Simulation summary

crystal, symmetry, theory, Hill-averaged shear modulus GH [GPa], Young's modulus E in the Hill approximation [GPa], C11 [GPa], C12 [GPa], C13 [GPa], C33 [GPa]
Ba2P, I4/mmm, PET-MAD-S 1.6 (machine-learned potential), 19.44, 48.66, 59.65, 9.60, 20.02, 82.39